Simulation summary

compound	space group	system	method	remark	result
Mo(110), with half a layer of O in threefold hollows (2×1)	-	Al atom (in C4H10Al; bonded to 2 C, and to 2 O of the surface) of reacted AlEt3 (split into C4H10Al (on O) and C2H5 (on Mo)), coverage 0.89 per nm²	r²SCAN on r²SCAN+rVV10 geometries	other products may be lower	ground-state Bader charge of Al 2.34 e; Bader charge of Al with the core hole (hole charge included) 2.50 e; Bader electrons gained by the adsorbate upon core-hole creation (overestimates the charge transfer) 0.46
GaN with 25% cation-site Er doping in the layered-hexagonal (h-BN-type) phase, layers held planar	-	σ = 0, single SQS configuration, Ga36Er12N48	PBEsol	not checked against measurements	lattice parameter a 3.477 Å; lattice constant c 4.724 Å
cubic nickel monoaluminide (NiAl)	Pm-3m, no. 221	randomly distributed C interstitials, 11.8 defects per 100 lattice sites, starting position selected by DFT screening	PBEsol	the interstitials may not be on their most stable site; many interstitials left their starting site; the lattice partly rebuilt itself on relaxing; a cell changed shape, which a film might not allow; not fully relaxed	typical d_NN(C–C) 3.24 Å; typical shortest C–Al distance for each C atom 1.96 Å; typical shortest C–Ni distance for each C atom 1.94 Å; typical d_NN(Al–Al) 2.70 Å; typical shortest Al–Ni distance for each Al atom 2.40 Å; typical d_NN(Ni–Ni) 2.64 Å
a-SiO2 with OH:Si = 1:6 (Si36O75H6 cell)	-	one Xe atom, in the transition state at the diffusion bottleneck of one model cell, within a ring of 10 silicon and 10 oxygen atoms, centred 1.85 Å from the nearest atom of the undistorted glass, with a closest contact of 2.86 Å between Xe and H	r²SCAN+rVV10	the glass is a bond-switching model	harmonic vibrational frequency of the guest's highest mode with the glass atoms frozen 150 cm^-1; rigid-host harmonic frequency ω of guest mode 2 (in descending order of frequency) 80 cm^-1
amorphous indium-gallium oxide (1:1 In:Ga)	-	O atom (bonded to 1 In and 2 Ga; 1.89 Å from the defect) at interstitial H (charge +1; as a hydroxyl; nearest metals In at 2.7 Å, In at 2.7 Å, Ga at 2.8 Å, In at 2.8 Å and In at 2.9 Å)	r2SCAN	such values missed their lab check; a learned potential made the glass; includes a lasting rearrangement of the glass	electric quadrupole coupling constant C_Q of the O-17 nucleus 4.72 MHz; quadrupole asymmetry parameter η 0.35
Si(100)-(2×1), with one OH and one H on each dimer, and every OH on the same side of the row, after replacing 0.8 OH per nm² by Cl	-	1.18 nm² cell	r²SCAN+rVV10	from a provisional projection	mean Cl-Si ICOHP for added Cl bonded to 1 Si -6.73 eV; ICOBI-derived mean bond order of Cl–Si bonds formed by added Cl having 1 Si in the first coordination shell 0.85
amorphous In-Ga-Zn oxide (In:Ga:Zn = 3:1:2)	-	O atom (bonded to 2 In, 1 Ga and 1 Zn at 1.92 to 2.37 Å), defect-free, quenched sample 5	r²SCAN with semicore states	such values missed their lab check; a learned potential made the glass	electric quadrupole coupling constant C_Q of the O-17 nucleus 2.33 MHz
single N-for-O substitution in an amorphous oxide with cation composition In:Ga:Zn = 2:3:1	-	fourfold-coordinated O site, originally 1.91 Å from Ga, 1.95 and 1.98 Å from two Zn, 2.20 Å from In	r2SCAN	a learned potential made the glass; not checked against measurements, and a related check on crystals missed; the RPA puts such levels lower in energy; one site in one model; includes a lasting rearrangement of the glass	(+/-) defect level below the bottom of the conduction band 0.88 eV
O at an interstitial site in low-density amorphous InGaZnO4, ρ = 4.75 g cm⁻³	-	averaged over sites	DD-PBE0	a learned potential made the glass; not checked against measurements, and a related check on crystals missed	(0/2-) defect level below the bottom of the conduction band 1.72 eV; (0/2-) defect level above the top of the valence band 2.42 eV
tin–antimony neutral-atom pair in isolation	-	lowest electronic state found, relative to the separated-atom limit	scalar-relativistic ωB97M-V	not checked against measurements	pair potential V(r) at r = 1.4 Å 51.25 eV; pair potential V(r) at r = 1.5 Å 33.52 eV; pair potential V(r) at r = 1.6 Å 21.68 eV; pair potential V(r) at r = 1.8 Å 8.132 eV; pair potential V(r) at r = 2 Å 1.848 eV; pair potential V(r) at r = 2.2 Å -0.849 eV
loss of one H atom from adsorbed CH3CH2OH to the W(110) surface, leaving CH3CHOH* and H*	-	-	rev-vdW-DF2	not checked against measurements	reaction energy with each species adsorbed separately -0.52 eV
180° domain wall on the (010) plane of Pca2_1 ZrO2	-	with the tetragonal pattern reversed and the polar layers in register, which is locally Pbca, strained across the polar axis by 0% along a and -1.5% along b	r²SCAN+rVV10	not checked against measurements	domain wall energy per unit area -40.9 mJ/m²; barrier to translate the whole wall by one step with each O remaining in its original cation tetrahedron 502.9 mJ/m²; critical field for rigid domain-wall motion at 0 K with oxygen remaining in its cation tetrahedron 26 MV/cm; ΔP across the domain wall with O confined to its cation tetrahedron 113.4 μC cm⁻²; dilatation normal to the domain wall -4 pm
HfCp(NMe2)3 adsorbed on TiN(111), with a full layer of NH in the places of the next N	-	coverage 0.68 per nm², intact	r²SCAN+rVV10	not checked against measurements; an idealized termination	adsorption energy (negative if bound) -0.88 eV
monoclinic hafnium oxide	-	diffusion of interstitial W, path: the lowest for long-range travel along one line, charge +2	HSE06	a change of spin could lower the barrier; a rival form or path lies close; not checked against measurements	ΔV_m (> 0 if the migration barrier rises under compression) 5.3 Å3; rate of change of the diffusion barrier with equibiaxial tensile strain in the (001) plane -214 meV/%; slope of the hopping barrier versus tensile strain for uniaxial loading along [100] -11 meV/%
aqueous-phase scission of the Si–Si bond in SiH3-SiH3 (a molecular model of silicon) by NH3	-	3 additional explicit water molecules, 1 M etchant, direct pathway without adduct formation	r²SCAN-D4/SMD//B3LYP-D4	this method missed its lab check; the change with temperature is unreliable	log10(k_Eyring/s⁻¹) per bond at 80 °C with 1 mol/L etchant -10.1
reaction Ru(dmbd)* → Ru(CH3C(CH)C(CH2)CH3)* + H* on Ru/Si-terminated CsCl-type RuSi(110)	-	dmbd: 2,3-dimethylbutadiene	r²SCAN+rVV10//rev-vdW-DF2	this method puts whole depositions too far uphill	reaction energy with each species adsorbed separately 0.66 eV
a-HfO2/a-InGa3Zn2O8 interface with a nearby oxygen vacancy	-	2.6 Å into the amorphous InGa3Zn2O8 from interface 2, total charge +2, reaction: H in the O vacancy + H on a nearby anion → the vacancy + H2	r2SCAN	one path at one site in one model; the reactants have a lower arrangement; only H's modes are counted; not checked against measurements	ΔZPE of the forward barrier for H -0.110 eV; change in forward barrier height due to zero-point energy, deuterated -0.078 eV; ZPE(transition state) − ZPE(final state) for hydrogen -0.025 eV; zero-point energy correction to the reverse barrier for deuterium -0.017 eV; ΔZPE of reaction for H -0.085 eV; ZPE correction to ΔE_rxn with D in place of H -0.060 eV
pristine Ru(0001)	-	N atom (bonded to 2 C and Mo) of intact adsorbed Mo(NMe2)4, surface coverage 0.99 nm⁻²	RPBE ΔSCF on r²SCAN+rVV10 geometries	not checked against measurements; the hole is probably overscreened in this small cell; a charge-transfer final state, so the main line may lie higher	core-level N 1s binding-energy shift (relative to N bonded to 2 C and Mo in gaseous Mo(NMe2)4, after adding the adsorbate-free surface's work function) -0.39 eV
gas-phase reaction Rh(iPr-amd)(CO)2 + NH3 → Rh(NH2)(CO)2 + HiPr-amd	-	iPr-amd: N,N'-diisopropylacetamidinato	PBE0-D3(BJ)	not checked against measurements	enthalpy change of the reaction at 298 K 137.2 kJ/mol; entropy of reaction at 298 K and 1 bar 50 J/(mol K)
alpha-Al2O3	R-3c	Be on Al's site, charge -1, Be relaxed off the site, no free-carrier scattering, 1e20 defects/cm³	PBEsol (partly with r²SCAN force constants) + T-matrix and Boltzmann transport	the same calculation in r2SCAN missed its lab check on dopants that give free carriers; the defect's scattering is probably a little low	lattice thermal conductivity perpendicular to the c axis at 300 K 31.9 W/m-K; lattice thermal conductivity along the c axis at 300 K 31.1 W/m-K
4-cation-layer free-standing (0001) slab of hexagonal wurtzite ZnO (P63mc)	-	2×2 cell (36 Å²), adsorbed ion pairs at 2 per cell, F⁻ on the positive face, H⁺ on the negative face	LDA on r²SCAN+rVV10 geometries	not checked against measurements; sensitive to the arrangement of H	vacuum level step across the film (positive-polarization side minus negative-polarization side) 2.00 eV
monoclinic gallium oxide (Ga2O3)	C2/m, no. 12	β-Ga2O3-type structure, b < c < a, β = 104°, equibiaxial tensile strain in the (010) plane, relaxed along the plane normal	r2SCAN	past the first instability in r2SCAN	lowest vibrational frequency of a small supercell biaxially strained by 8% (rigid translations removed, imaginary shown as negative) 1.88 THz
α-cristobalite SiO2(101) with 4.9 single silanols per nm²	-	etch step (*O)3SiF + HBr(g) → (*O)2SiBrF + *OH (HBr breaking the Si-O back bond), 1.63 nm² cell	HSE06-D3(BJ)//r²SCAN+rVV10 with a ωB97M-V cluster correction	r2SCAN+rVV10 missed its lab check on barriers	activation energy from the adsorbed state 1.45 eV; transition-state energy minus the sum of the isolated reactant energies 1.10 eV; E_a,rev 0.22 eV
the reaction SiCl2F* → SiClF* + Cl* on Si-terminated tetragonal MoSi2(112)	-	-	r²SCAN+rVV10//rev-vdW-DF2	the same calculation in rev-vdW-DF2 missed its lab check; the saddle has no imaginary mode on a rigid slab	transition-state energy relative to the adsorbed reactant 0.20 eV
tetragonal iridium oxide (IrO2)	P4_2/mnm, no. 136	Al substitutional on O (AlO)	RPBE on r²SCAN geometries	not checked against measurements	Al impurity formation energy, referenced to bulk Al and O2 1.79 eV
an isolated pair of neutral I and Bi atoms	-	lowest electronic state found	scalar-relativistic r²SCAN	-	E(next) − E(lowest) for the electron configurations found at R = 1.3 Å 1 eV
AlH(CH3)F adsorbed on the Al-terminated Al3Ta(110) surface	-	-	detailed balance with unit sticking on RPBE//rev-vdW-DF2	the same calculation in rev-vdW-DF2 missed its lab check on binding energies	log10 of the rate constant for desorption in s⁻¹ at 200 °C 3.3; log10 of the rate constant for desorption in s⁻¹ at 300 °C 5.8; log10 of the rate constant for desorption in s⁻¹ at 400 °C 7.5
MoO2Br2* → MoO2Br* + Br* on the Si-terminated Mo3Si(110) surface	-	-	RPBE//rev-vdW-DF2	it probably has a faster way to split	transition-state energy relative to the adsorbed reactant 0.26 eV; energy of the activated complex relative to the reactant in the gas phase -1.06 eV
cubic gallium phosphide (GaP)	F-43m, no. 216	Si substituting for P at the (111) coherent twin boundary, rotational twin, -1 charge state, energy zero at its bulk site on the lower-energy side of the polar interface	HSE06 on r²SCAN geometries (VASP)	not checked against measurements; uncertain by about 0.005 eV from the potential step across the fault	site energy ΔE in a hexagonal (h) stacking environment, 1.2 Å from the centre of the planar defect towards the cation-terminated face 0.007 eV; site energy at 2.0 Å from the fault center toward the anion face (cubic stacking) 0.002 eV; site energy at 4.3 Å from the fault center toward the cation face (cubic stacking) -0.001 eV
an adlayer of NH on Co/Si-terminated CoSi2(110)	-	1.21 nm² cell	r²SCAN+rVV10//rev-vdW-DF2	not checked against measurements; the surface itself rearranges; may be too high, as it was run without spin	E_form per adsorbate (mean, 8.2 nm⁻², reference states NH3(g), H2(g)) -0.66 eV; E_form per adsorbate (mean, 9.1 nm⁻², reference states NH3(g), H2(g)) -0.57 eV; E_form per adsorbate (mean, 9.9 nm⁻², reference states NH3(g), H2(g)) -0.46 eV
SiO2/Si0.75Ge0.25(001) system with the in-plane lattice parameter fixed to that of Si	-	Ge atom (bonded to 2 Si at 2.43 to 2.45 Å and 1 Ge at 2.50 Å; 1.8 Å from the defect's centre; 5.9 Å into the Si0.75Ge0.25 from the interface) at a Si vacancy (charge -2; 4.8 Å into the Si0.75Ge0.25 from the interface) in a stack	r²SCAN ΔSCF on HSE06 geometries	atoms' shifts narrowly missed their lab check; one small model of the interface; the alloy is an ordered stand-in	defect-induced shift in the Ge 2p binding energy of the same atom -1.20 eV
gaseous Si(NHSiMe3)	-	name: (trimethylsilylamido)silicon	ωB97M-V//ωB97X-D3(BJ)	-	energy of the relaxed cation relative to the cation at the neutral geometry -0.37 eV